Simulation summary

crystal  case  theory  remark  result
SiO2 (amorphous, dried, strained and exposed Si, free OH: 1.4/nm²)  C atom (in C6H15O3Si; bonded to 2 H, O and C; one of 3 alike) of reacted Si(OEt)4 (split into C6H15O3Si (on O) and C2H5O (on Si)), coverage 0.69 per nm²  PBEsol ΔSCF on r²SCAN+rVV10 geometries  its lab check passed, but had no case like this; one small patch, and a learned potential made the glass; the surface is metastable, as it has a lower form; other products may be lower  core-level C 1s binding energy (from the vacuum level of the adsorbate-free surface, calibrated to one measured line) 292.28 eV
0.25 ML O(hcp)/Ru(0001)-(2×2)  C atom (bonded to N and 3 C) of intact adsorbed tBuNH2, coverage 0.99 per nm²  r²SCAN ΔSCF on r²SCAN+rVV10 geometries  its lab check passed, but had no case like this; the hole is probably overscreened in this small cell  core-level C 1s binding energy (from the Fermi level, calibrated to one measured line) 286.03 eV
bare α-Al2O3(0001)  C atom (in C9H24HfN3; bonded to 2 H, N and C; C-N 1.49 Å, C-C 1.52 Å; one of 2 alike) of the adsorbed product of the step Hf(NEtMe)4 → Hf(NEtMe)3* + NEtMe*, coverage 0.73 per nm²  r²SCAN ΔSCF on r²SCAN+rVV10 geometries  its lab check passed, but had no case like this; the product may have lower forms  core-level C 1s binding energy (from the vacuum level of the adsorbate-free surface, calibrated to one measured line) 290.75 eV